According to PBEsol, AsMgPSi [Cc] has a ΔEf of -0.35 eV/atom.
According to HSE06+D3(BJ), the neutral Hf vacancy (site 1 of 2) in Hf₃PtSe₈ [C2/m] (cell size N_atoms = 36) (remark: doubtful) has a calculated largest energy gap near the Fermi level of 0.624 eV.
At the GAM level, substitutional Pb on the Sb site in As₂SbSn [R3m] (sublattice concentration 1/7) (remark: doubtful: it includes the strain energy of another functional's geometry) shows a ΔE_sub of 0.20 eV.
According to PBEsol, the (100) surface of Au4InSnSb2 [I4/mmm] (5.6 Å film) has an E_surf of 0.52 J/m2.
According to PET-OMat-S (machine-learned potential), Pt₄Ti [Imma] has a ΔEf of -0.65 eV/atom.
According to PBEsol, neutral N at an interstitial site in Au₄InP₁₀ [R3m] (cell size N_atoms = 30) has a near-Fermi-level density of states (DOS, window half-width ≈ 0.4 eV) of 0.232 states/eV per atom.
At the mTASK level, Pb₂SeSrTe₂ [Immm] shows a hole effective mass mh* harmonically averaged over directions of 0.199 m_e.
According to PBEsol+D3(BJ), the (110) face of ordered MgS₀.₅Se₀.₅ [I4̄2d] (t_film = 10.2 Å) has a calculated band gap Eg of 2.96 eV.
At the GW (G₀W₀@r2SCAN) level, F₆KNaTi [P312] shows a calculated largest energy gap near the Fermi level of 9.907 eV and a calculated gap between the highest occupied and lowest unoccupied levels of 9.907 eV.
According to PBEsol, neutral Ni on the Pd site (next to 2 Fe, 4 Ni and 6 Pd) in FeNiPd₂ [P2/m] (cell size N_atoms = 32) has a near-Fermi-level density of states (DOS, window half-width ≈ 0.4 eV) of 1.038 states/eV per atom, an electron spin polarization in an energy window around EF of -61.41 %, a total spin moment ms of the cell of 34.27 μB and a max. atomic spin moment ms of 3.017 μB.
At the HSE06 level, a neutral Mn interstitial in CsMnCrF6 [P312] (27-atom cell) shows a calculated largest energy gap near the Fermi level of 2.822 eV, a calculated gap between the highest occupied and lowest unoccupied levels of 2.822 eV, a total spin moment ms of the cell of 31 μB and a max. atomic spin moment ms of 4.638 μB.
As measured, undoped TaO2F (Pm-3m) has an optical gap of 4.1 eV (powder, diffuse reflectance). According to PBEsol0, substitutional Nb on the Ta site in tantalum dioxide fluoride [Imma] (sublattice concentration 1/8) has a calculated largest energy gap near the Fermi level of 4.698 eV and a calculated gap between the highest occupied and lowest unoccupied levels of 4.698 eV.